Computed values

HSE06 hybrid DFT predicts that Ca4SbAsI2 (space group P2/m, no. 10) has a calculated bandgap energy of 1.72 eV. HSE06 hybrid DFT predicts that ordered YSb0.25As0.5P0.25 (space group P2/m, no. 10) has a calculated bandgap energy of 0.00 eV. HSE06 hybrid DFT gives Ag2FeScO4 (space group P-3m1) a calculated bandgap energy of 2.78 eV. HSE06 hybrid DFT predicts that Pd2PtAu6 (space group C2/m, no. 12) has a calculated bandgap energy of 0.00 eV. r2SCAN+U predicts that Ba5Mn5O14 (space group Ama2, no. 40) has a calculated bandgap energy of 1.82 eV. r2SCAN meta-GGA gives Ca2Pd2Sn (space group Immm, no. 71) a calculated bandgap energy of 0.00 eV. r2SCAN meta-GGA gives BaCuIn (space group Pnma, no. 62) a calculated bandgap energy of 0.00 eV. HSE06 hybrid DFT gives Na6RhF12 (space group P-1, no. 2) a calculated bandgap energy of 0.74 eV. HSE06 hybrid DFT gives LiHgAs (space group Fddd, no. 70) a calculated bandgap energy of 0.71 eV. r2SCAN meta-GGA gives Cu2SnS3 (space group Imm2, no. 44) a calculated bandgap energy of 0.00 eV. r2SCAN+rVV10 predicts that C12H13NO3 (space group P2_1, no. 4) has a calculated bandgap energy of 3.41 eV. r2SCAN+rVV10 predicts that Sr3PbBr6Cl2 (space group C2/m, no. 12) has a calculated bandgap energy of 4.18 eV.